Simulation summary

With r2SCAN meta-GGA, we obtain for GaZr2AsS2 (space group P-4m2) a ρ_calc of 6.08 g/cm3, an E_coh of 5.22 eV per atom and a D(EF) of 0.125 per eV per atom.
With r2SCAN meta-GGA, we obtain for rhombohedral Si2(CN2)3 (space group R-3c) an effective mass of electrons of 0.86 m₀.
With r2SCAN meta-GGA, we obtain for the (001) surface of Ba4Zn2O (space group P4/nmm) a r2SCAN energy change on adsorption of NH3 without dissociation of -0.54 eV.
With r2SCAN meta-GGA, we obtain for the (3 2 1) face of cubic Sc4Ir7As6 (space group Im-3m) a γ_surf of 1.29 J/m2.
With r2SCAN meta-GGA, we obtain for Ti2Ge (space group P63/mmc) a formation enthalpy of -0.61 eV per atom.
With r2SCAN meta-GGA, we obtain for a neutral missing Se atom in orthorhombic Sr4Bi2Se (space group Pbam) (Se-rich) a formation energy of 4.80 eV.
Calculations on rhombohedral BaIr2O6 (space group R3) with r2SCAN meta-GGA yield a ρ_calc of 7.37 g/cm3, a decomposition energy (negative if stable) of 44 meV per atom, an E_coh of 5.09 eV per atom and a D(EF) of 0.29 per eV per atom.
Calculations on orthorhombic CdIn2Zr2S8 (space group Imm2) with r2SCAN meta-GGA yield a shear modulus of elasticity of 22 GPa and a Young's modulus (Y) of 58 GPa.
Calculations on monoclinic CdFe15TiGe7O32 (space group Cm) with r²SCAN+U yield a ρ_calc of 5.47 g/cm3 and a decomposition energy (negative if stable) of 25 meV per atom.
Calculations on Ba2ZrNbO6 (space group P-3) with r2SCAN meta-GGA yield a ρ_calc of 6.07 g/cm3, a decomposition energy (negative if stable) of 110 meV per atom and an E_coh of 6.57 eV per atom.
With r2SCAN meta-GGA, we obtain for the (1 0 -1) face of monoclinic SrCaSiO4 (calcium strontium orthosilicate) (space group P2_1/c) a γ_surf of 0.98 J/m2.
Calculations on orthorhombic Rb4LiCuAl2P4 (space group Pmm2) with r²SCAN+rVV10 yield a formation enthalpy of -0.54 eV per atom.
Calculations on cubic LiBa4Ni (space group F-43m) with r2SCAN meta-GGA yield a formation enthalpy of 0.06 eV per atom.
With r²SCAN+rVV10, we obtain for rhombohedral Zn3Ni2F14 (space group R-3) a ρ_calc of 4.39 g/cm3, a decomposition energy (negative if stable) of 93 meV per atom and an E_coh of 3.51 eV per atom.
With r2SCAN meta-GGA, we obtain for the (0 1 0) face of orthorhombic Sr3La4Ge13 (space group Cmcm) a γ_surf of 0.39 J/m2.
Calculations on tetragonal SrPbS2 (space group P4/mmm) with G0W0 from r²SCAN (with r²SCAN's spin-orbit coupling added) yield a theoretical smallest direct gap from G0W0 with spin-orbit coupling of 0.94 eV and a theoretical G0W0+SOC direct–fundamental gap difference of 0.00 eV.
Calculations on monoclinic Lu5Bi3S12 (space group C2) with r²SCAN+rVV10 yield a volume of 25.2 Å^3/atom.
With r²SCAN+rVV10, we obtain for LiMgCd2ZnInS6 (space group P2/m) a shear modulus of elasticity of 15 GPa and a Young's modulus (Y) of 40 GPa.
Calculations on Ti2Hg2N (space group P-3m1) with r2SCAN meta-GGA yield a Wulff-averaged surface energy of 1.10 J/m2, a fraction of the Wulff shape covered by the predominant {hkl} family of 44 %, a Wulff shape flatness of 1.23, an elongation of the Wulff polyhedron of 1, a particle sphericity from the Wulff construction of 0.87 and a formation energy of a 5 nm nanoparticle of -0.752 eV per atom.
With r2SCAN meta-GGA, we obtain for Sr2Sc7Hf2In3C3O2 (space group P4mm) a ρ_calc of 5.64 g/cm3, a decomposition energy (negative if stable) of 84 meV per atom, an E_coh of 5.44 eV per atom and a D(EF) of 0.14 per eV per atom.
With B3LYP, we obtain for Nb6As2S7 (space group P-62m) a ρ_calc of 5.45 g/cm3.
Calculations on Ca2Mg6ZnN6 (space group P63/mmc) with r2SCAN meta-GGA yield a B0 of 109 GPa.
Calculations on monoclinic RbLa4InTe4 (space group P2/m) with r²SCAN+rVV10 yield a volume of 36.8 Å^3/atom.
Calculations on rhombohedral YHf3TiRu5 (space group R3m) with r2SCAN meta-GGA yield a magnetic moment per atom of 0.00 μ_B/atom.
With r2SCAN meta-GGA, we obtain for monoclinic RbCa2Mo2ReO12 (space group C2/c) a ρ_calc of 4.69 g/cm3, a decomposition energy (negative if stable) of 29 meV per atom and an E_coh of 5.70 eV per atom.
With HSE06 hybrid DFT, we obtain for monoclinic Be4TiN4 (space group P2/c) a theoretical direct band gap of 2.79 eV.
Calculations on the (10-11) face of hexagonal YHgHf2N2 (space group P6_3/mmc) with r2SCAN meta-GGA yield a γ_surf of 1.72 J/m2.
With r2SCAN meta-GGA, we obtain for the (1 1 3) face of monoclinic Pt2Zn (space group P2/m) an electron work function of 5.22 eV.
Calculations on rhombohedral Ir4Sb3Te5 (space group R3) with r2SCAN meta-GGA yield a B0 of 128 GPa.
Calculations on orthorhombic MgSnP2 (space group Pna2_1) with r2SCAN meta-GGA yield a volume of 25.1 Å^3/atom.
With a learned potential, on a structure that the potential relaxed and DFT didn't, we obtain for trigonal YMg7 (space group P31m) a MLIP-relaxed volume (no DFT relaxation) of 24.18 Å^3/atom, an E_f (MLIP energy and geometry, not DFT-relaxed) of 0.006 eV per atom and a ΔE_MLIP vs. competing phases (MLIP-relaxed, not DFT-relaxed) of 50 meV per atom.
Calculations on VO(PO4) (space group P4/n) with r²SCAN+D4 yield a magnetic moment per atom of 0.00 μ_B/atom.